Computed values

1. uncovered (111) face of iridium, surface Ir atom (bonded to 9 Ir, and to O of the adsorbate; 0.1 Å above the adsorbate-free surface's top heavy atom) beside intact adsorbed acetic acid, 0.98 nm⁻² coverage: PBEsol ΔSCF on r²SCAN+rVV10 geometries core-level Ir 4f7/2 binding energy (from the Fermi level, calibrated to one measured line) 60.70 eV, core-level Ir 4f7/2 binding-energy shift (relative to the substrate's own line) -0.11 eV